Computed values

## LiCO2 [#14], neutral O vacancy (VO) (site 1 of 2), 32-site supercell
HSE06 hybrid DFT results
calculated E_LUMO − E_HOMO: 2.968 eV